First-principles data

Formula; Symmetry; Case; Method; Remark; Result
orthorhombic ordered Mg₀.₄Cd₀.₆S; Imm2, #44; neutral vacant Cd site (VCd) (site 1 of 2), 30-atom supercell, elemental reference states; r²SCAN; -; defect formation enthalpy ΔH_f 4.78 eV
monoclinic In₂Sn(110) surface; C2/m, #12; film 8.4 angstroms in thickness; GGA-PBEsol; -; E_vac − E_F 4.09 eV
delafossite PdCoO2; R-3m; neutral C interstitial, 28-atom cell; HLE17; -; density of states N(E) averaged over approximately E_F ± 0.4 eV 0.221 states/eV per atom
monoclinic Pb₅SnS₅Se; Pm, #6; neutral vacant Pb site (VPb) (site 5 of 5), 24-atom supercell, elemental reference states; r²SCAN; -; defect formation enthalpy ΔH_f 2.16 eV
Heusler MnRh₂Al(110) surface; -; film 4.2 angstroms in thickness; HISS; -; "density of states N(E) averaged over approximately E_F ± 0.2 eV 0.283 states/eV per atom; largest local magnetic moment (spin contribution) 4.453 μB"
orthorhombic Ca₃SiO; Imma, #74; -; HSE; -; electron effective mass m* 0.11 m_e
tetragonal RuIrCu(101) surface; P4/nmm, #129; film 10.4 angstroms in thickness; r2SCAN+D3(BJ)-ATM; -; E_vac − E_F 4.69 eV
RbTiSe₂; -; (001)-oriented film, thickness: approx. 8 Å, indexing: ordered cell; HISS; -; largest local magnetic moment (spin contribution) 0.860 μB
Lu₂Ni₂In; -; (100)-oriented film, approximately 7 Å thick; BEEF-vdW; -; E_vac − E_F 3.49 eV
orthorhombic Sr₂Al₂O₅; Ima2, #46; -; r²SCAN; -; atomic volume 12.4 Å3/atom
orthorhombic CaSn₂S₅; Pmmn, #59; neutral vacant S site (VS) (4-fold site), 32-atom supercell, elemental reference states; r2SCAN+rVV10; doubtful: it includes the strain energy of another functional's geometry; defect formation enthalpy ΔH_f 2.03 eV
orthorhombic Sc₇Co₂S₂(010) surface; Imm2, #44; film 20.3 angstroms in thickness; HSE; -; density of states N(E) averaged over approximately E_F ± 0.2 eV 0.491 states/eV per atom
orthorhombic PbCd₄Te₅; Imm2, #44; -; HSE; -; E_form -0.51 eV atom⁻¹
orthorhombic MnB (manganese monoboride); Cmcm, #63; (001) surface plane, film 13.2 angstroms in thickness; GGA-PBEsol; -; γ_surf 3.52 J m-2
tetragonal Ti₂AlSn; P4/mmm, #123; Mo-on-Ti substitution (MoTi), on 1 of 16 sublattice sites; r²SCAN; doubtful; ΔE_sub 0.96 eV
Y₂RhNiAl; -; (100)-oriented film, thickness: approx. 8 Å, indexing: ordered cell; GGA-PBEsol; -; density of states N(E) averaged over approximately E_F ± 0.2 eV 0.864 states/eV per atom